{"formula": "a free-standing (112) film of 6 cation layers cut from tetragonal (P42/nmc) HfO2", "case": "indexed on a 3.6 × 3.6 × 5.2 Å cell, bare, held to its symmetry", "xc": "one-shot HSE06 on r2SCAN+rVV10 orbitals and geometries", "remark": "not checked against measurements", "E_rel of the parent crystal (reference: bulk monoclinic P21/c) [meV per cation]": 155.5}
{"formula": "freestanding (001)-oriented ZrO2 thin film 6 cation layers thick, cut from the ferroelectric orthorhombic Pca2_1 phase", "case": "polar axis along c, 2 × (O → 2 F) per face per 27 Å² cell, face polarity as cut", "xc": "PBEsol on r2SCAN+rVV10 geometries", "remark": "not checked against measurements", "E_rel of the parent crystal (reference: bulk monoclinic P21/c) [meV per cation]": 52.3}
{"formula": "antipolar Pbca Hf0.5Zr0.5O2 (011) slab in vacuum (5 cation layers)", "case": "indexed with a = 10.0 Å, b = 5.2 Å, c = 5.1 Å, alternating Hf/Zr layers, no adsorbates", "xc": "r2SCAN on r2SCAN+rVV10 geometries", "remark": "not checked against measurements", "E_rel of the parent crystal (reference: bulk monoclinic P21/c) [meV per cation]": 40.9}